HSE06 (partly with r²SCAN force constants) + T-matrix and Boltzmann transport run on w-InN, hafnium dopant on an indium site, charge +1, defect conc. 1E20 cm-3, w/o free-carrier scattering (remark: the same calculation in r2SCAN missed its lab check on dopants that give free carriers; the defect's scattering is probably a little low) finished: mean phonon-defect scattering rate (0.5 THz) = 0.0083 ns⁻¹, mean phonon-defect scattering rate (1 THz) = 0.13 ns⁻¹, mean phonon-defect scattering rate (1.5 THz) = 0.63 ns⁻¹, mean phonon-defect scattering rate (2 THz) = 1.9 ns⁻¹, mean phonon-defect scattering rate (3 THz) = 6.9 ns⁻¹, mean phonon-defect scattering rate (4 THz) = 5.0 ns⁻¹
r²SCAN + T-matrix and Boltzmann transport run on cubic AlSb, iron dopant on an aluminum site, 1 × 10^20 defects per cm^3, each with charge -1 and 4 unpaired electrons, no phonon scattering by free carriers (remark: this method missed its lab check on dopants that give free carriers; the defect's scattering is probably a little low; leaves out scattering by the defect's spin or reorientation) finished: mean phonon-defect scattering rate (0.5 THz) = 0.057 ns⁻¹, mean phonon-defect scattering rate (1 THz) = 1.4 ns⁻¹, mean phonon-defect scattering rate (1.5 THz) = 30 ns⁻¹, mean phonon-defect scattering rate (2 THz) = 56 ns⁻¹, mean phonon-defect scattering rate (3 THz) = 34 ns⁻¹
HSE06 (partly with r²SCAN force constants) + T-matrix and Boltzmann transport run on ZB InAs, tungsten dopant on an indium site, 1 × 10^20 defects per cm^3, each with charge +1 and 2 unpaired electrons, no phonon scattering by free carriers (remark: the same calculation in r2SCAN missed its lab check on dopants that give free carriers; the defect's scattering is probably a little low; leaves out scattering by the defect's spin or reorientation) finished: mean phonon-defect scattering rate (0.5 THz) = 0.043 ns⁻¹, mean phonon-defect scattering rate (1 THz) = 1.4 ns⁻¹, mean phonon-defect scattering rate (1.5 THz) = 13 ns⁻¹, mean phonon-defect scattering rate (2 THz) = 28 ns⁻¹
r²SCAN + T-matrix and Boltzmann transport run on rutile SnO2 (P42/mnm, No. 136), chromium dopant on a tin site, defect conc. 1E20/cm³, zero charge, 2 unpaired e⁻ (remark: this method missed its lab check; leaves out scattering by the defect's spin or reorientation) finished: mean phonon-defect scattering rate (1.5 THz) = 0.82 ns⁻¹, mean phonon-defect scattering rate (2 THz) = 2.6 ns⁻¹, mean phonon-defect scattering rate (3 THz) = 13 ns⁻¹, mean phonon-defect scattering rate (4 THz) = 42 ns⁻¹, mean phonon-defect scattering rate (6 THz) = 75 ns⁻¹, mean phonon-defect scattering rate (8 THz) = 110 ns⁻¹
PBEsol (partly with r²SCAN force constants) + T-matrix and Boltzmann transport run on 3C-SiC, nitrogen in an interstitial position, 1 × 10^20 defects per cm^3, each with charge +1 and 2 unpaired electrons, no phonon scattering by free carriers (remark: the same calculation in r2SCAN missed its lab check on dopants that give free carriers; the defect's scattering is probably a little low; leaves out scattering by the defect's spin or reorientation; from a small supercell, whose images affect the defect strongly) finished: mean phonon-defect scattering rate (2 THz) = 0.68 ns⁻¹, mean phonon-defect scattering rate (3 THz) = 6.0 ns⁻¹, mean phonon-defect scattering rate (4 THz) = 62 ns⁻¹, mean phonon-defect scattering rate (6 THz) = 87 ns⁻¹, mean phonon-defect scattering rate (8 THz) = 110 ns⁻¹, mean phonon-defect scattering rate (12 THz) = 61 ns⁻¹
HSE06 (partly with r²SCAN force constants) + T-matrix and Boltzmann transport run on β-Ga2O3 (C2/m, No. 12), bromine dopant on an oxygen site, 1 × 10²⁰ defects per cm³ in charge state +1, on the three-coordinate oxygen site next to two octahedrally coordinated gallium atoms, excluding scattering by free carriers (remark: the same calculation in r2SCAN missed its lab check on dopants that give free carriers; the defect's scattering is probably a little low) finished: mean phonon-defect scattering rate (1.5 THz) = 3.4 ns⁻¹, mean phonon-defect scattering rate (2 THz) = 22 ns⁻¹, mean phonon-defect scattering rate (3 THz) = 51 ns⁻¹, mean phonon-defect scattering rate (4 THz) = 100 ns⁻¹, mean phonon-defect scattering rate (6 THz) = 110 ns⁻¹
r²SCAN + T-matrix and Boltzmann transport run on diamond-cubic Ge, substitutional chromium, defect conc. 1E20/cm³, zero charge, 2 unpaired e⁻ (remark: this method missed its lab check; leaves out scattering by the defect's spin or reorientation) finished: mean phonon-defect scattering rate (0.5 THz) = 0.067 ns⁻¹, mean phonon-defect scattering rate (1 THz) = 1.3 ns⁻¹, mean phonon-defect scattering rate (1.5 THz) = 11 ns⁻¹, mean phonon-defect scattering rate (2 THz) = 78 ns⁻¹, mean phonon-defect scattering rate (3 THz) = 59 ns⁻¹, mean phonon-defect scattering rate (4 THz) = 11 ns⁻¹
r²SCAN + T-matrix and Boltzmann transport run on alpha-Al2O3, vanadium dopant on an aluminum site, defect conc. 1E20/cm³, zero charge, 2 unpaired e⁻ (remark: this method missed its lab check; leaves out scattering by the defect's spin or reorientation) finished: mean phonon-defect scattering rate (2 THz) = 0.15 ns⁻¹, mean phonon-defect scattering rate (3 THz) = 0.84 ns⁻¹, mean phonon-defect scattering rate (4 THz) = 3.2 ns⁻¹, mean phonon-defect scattering rate (6 THz) = 39 ns⁻¹, mean phonon-defect scattering rate (8 THz) = 77 ns⁻¹, mean phonon-defect scattering rate (12 THz) = 67 ns⁻¹
r²SCAN + T-matrix and Boltzmann transport run on cubic ZnSe, arsenic dopant on a selenium site, charge -1, defect conc. 1E20 cm-3, w/o free-carrier scattering (remark: this method missed its lab check on dopants that give free carriers; the defect's scattering is probably a little low; the change in the bonds probably reaches beyond the atoms calculated) finished: mean phonon-defect scattering rate (0.5 THz) = 0.0013 ns⁻¹, mean phonon-defect scattering rate (1 THz) = 0.057 ns⁻¹, mean phonon-defect scattering rate (1.5 THz) = 1.4 ns⁻¹, mean phonon-defect scattering rate (2 THz) = 14 ns⁻¹, mean phonon-defect scattering rate (3 THz) = 14 ns⁻¹
HSE06 (partly with r²SCAN force constants) + T-matrix and Boltzmann transport run on MgO (Fm-3m, No. 225), carbon in an interstitial position, charge +4, defect conc. 1E20 cm-3, w/o free-carrier scattering (remark: the same calculation in r2SCAN missed its lab check on dopants that give free carriers; the defect's scattering is probably a little low) finished: mean phonon-defect scattering rate (2 THz) = 12 ns⁻¹, mean phonon-defect scattering rate (3 THz) = 54 ns⁻¹, mean phonon-defect scattering rate (4 THz) = 270 ns⁻¹, mean phonon-defect scattering rate (6 THz) = 240 ns⁻¹, mean phonon-defect scattering rate (8 THz) = 320 ns⁻¹, mean phonon-defect scattering rate (12 THz) = 370 ns⁻¹
r²SCAN + T-matrix and Boltzmann transport run on ZnTe (F-43m), Sb on Zn's site, charge +1, no free-carrier scattering, 1e20 defects/cm³ (remark: this method missed its lab check on dopants that give free carriers; the defect's scattering is probably a little low) finished: mean phonon-defect scattering rate (0.5 THz) = 1.6 ns⁻¹, mean phonon-defect scattering rate (1 THz) = 210 ns⁻¹, mean phonon-defect scattering rate (1.5 THz) = 66 ns⁻¹, mean phonon-defect scattering rate (2 THz) = 39 ns⁻¹
PBEsol (partly with r²SCAN force constants) + T-matrix and Boltzmann transport run on ZnInGaO4 (R3m, No. 160), gold dopant on a zinc site, modeled as ordered, q = +1 defects at 1E20/cm³, no phonon scattering by electrons or holes (remark: the same calculation in r2SCAN missed its lab check on dopants that give free carriers; the defect's scattering is probably a little low; the real, disordered material conducts heat much less well) finished: mean phonon-defect scattering rate (1.5 THz) = 7.8 ns⁻¹